First-principles data

crystal	space group	case	theory	result
CdSn0.35Si0.65As2	I-42d	random alloy	r2SCAN+rVV10	average nearest-neighbor distance d(Sn–As) 2.59 Å; average nearest-neighbor distance d(Si–As) 2.37 Å
YScNi2Al(001) surface	No. 44	Y termination above Ni2Al and, on the other side, Sc termination above Ni2Al	r²SCAN	mean surface excess energy per unit area 1.38 J/m^2; isotropic part of the mean tensile surface stress 2.7 N/m